formula	case	functional	ground-state partial charge on zirconium from Bader analysis [e]	defect-induced change in the Bader charge on zirconium [e]
m-zirconia	Vac_O-Vac_Zr pair, charge -2, on the O site with 3 Zr at 2.05 to 2.16 Å, atom: Zr with 6 O at 1.93 to 2.27 Å, 2.3 Å from the defect	r2SCAN	2.60	-0.06